Task: estimate the PBE+D3(BJ) result for Hf1 Se8 Ta1 W2 [P-6m2].
Answer: formation energy -0.73 eV per atom

Q: What does LDA give for S1 Se3 Sn4 [Pm] (remark: doubtful: it includes the strain energy of another functional's geometry)?
A: The formation energy is -0.44 eV per atom.

Q: What does PBEsol give for TiNbCu4Al2 [Pmm2]?
A: The formation energy is -0.13 eV per atom.

Q: What does PBE+D3 give for Au2CdGeO4 [P-3m1] (remark: doubtful: it includes the strain energy of another functional's geometry)?
A: The formation energy is -0.49 eV per atom.

Task: estimate the PBE+D3(BJ) result for Se2 Te2 Ti1 W1 [P3m1].
Answer: formation energy -0.54 eV per atom

Task: estimate the LDA result for Ge1 Pd1 V1 [P4/nmm] (remark: doubtful: it includes the strain energy of another functional's geometry).
Answer: formation energy -0.29 eV per atom

Q: What does PET-OMat-S (machine-learned potential) give for Fe9 Ni2 Pt1 [P4/mmm]?
A: The formation energy is 0.00 eV per atom.

Q: What does PBEsol give for sinoite (disilicon dinitride oxide)?
A: The formation energy is -1.73 eV per atom.
When it is measured, the formation enthalpy is -925 kJ/mol (sinoite, 298.15 K).

Q: What does LDA give for pyrite-type cobalt ditelluride (remark: doubtful: it includes the strain energy of another functional's geometry)?
A: The formation energy is -0.26 eV per atom.
Measurements on CoTe2 (Pnnm) find a formation enthalpy of -19.5 kcal/mol (measured at 603-723 K, corrected to 298 K with estimated heat capacity change, emf cell).

Q: What does r2SCAN+rVV10 give for Pb2 Se1 Te1 [Pmc2_1] (remark: doubtful: it includes the strain energy of another functional's geometry)?
A: The formation energy is -0.56 eV per atom.

Q: What does LAK give for Ge5 Si3 Sn2 [I-4m2]?
A: The formation energy is 0.10 eV per atom.

Task: estimate the MACE-MPA-0 (machine-learned potential) result for Ag1 Au2 Cu3 Sn2 [Amm2].
Answer: formation energy 0.02 eV per atom

Q: What does PBE give for CoRhAl2 [P4/mmm]?
A: The formation energy is -0.83 eV per atom.

Q: What does PBE give for Gd1 Hg1 In1 Na1 [P4/nmm]?
A: The formation energy is -0.33 eV per atom.

Task: estimate the PET-OMat-S (machine-learned potential) result for Cd3ZnS3Se [Imm2].
Answer: formation energy -0.66 eV per atom

Task: estimate the MACE-MPA-0 (machine-learned potential) result for GeIn2S2Te2 [I-4m2].
Answer: formation energy -0.19 eV per atom

Task: estimate the PBEsol result for CaPbPBr [Pmm2].
Answer: formation energy -0.77 eV per atom

Q: What does LDA give for Ge1 Sn1 [P6_3mc] (remark: doubtful: it includes the strain energy of another functional's geometry)?
A: The formation energy is 0.05 eV per atom.

Q: What does r2SCAN give for Co1 Si1 W2 [F-43m] (remark: doubtful: it includes the strain energy of another functional's geometry)?
A: The formation energy is 0.14 eV per atom.

Task: estimate the PBEsol+D3(BJ) result for AuCuSn2 [P-3m1] (remark: doubtful: it includes the strain energy of another functional's geometry).
Answer: formation energy -0.15 eV per atom

Task: estimate the WC result for Ge3 N8 Si3 [Pm].
Answer: formation energy -0.76 eV per atom

Task: estimate the PBEsol result for Ge7Sn [P3m1].
Answer: formation energy 0.04 eV per atom

Q: What does r2SCAN give for Ge2 O8 Pb1 Si1 [Pmmm]?
A: The formation energy is -1.64 eV per atom.

Task: estimate the PBEsol+D3 result for Al1 In4 P4 Sb1 [Cm].
Answer: formation energy -0.21 eV per atom